formula, space group, system, functional, remark, result
zinc-blende boron nitride, -, defect pair of a substitutional C impurity at the B site and a substitutional S impurity at the N site, HSE06, C_B–S_N(0) can rearrange into a lower defect; C_B–S_N can rearrange into a lower defect, binding energy (positive if they attract) (C_B(-1) + S_N(+1) → C_B–S_N(0)) 1.54 eV
Cr0.75Ta0.25B2, P6/mmm, random solid solution, r2SCAN, -, energy of formation -0.4 eV per atom